Compound & System & Theory & Shortest F-Ir distance from the solute [angstrom] & net Bader charge of the F solute [e] & Voronoi atomic volume of segregated F [Å^3] \\
\hline
F segregated at the Σ3 (111)[1$\bar{1}$0] symmetric tilt grain boundary in fcc Ir & preferred segregation site, areal solute density 1/0.77 nm⁻² & DFT (r2SCAN) & 2.40 & -0.67 & 14.3 \\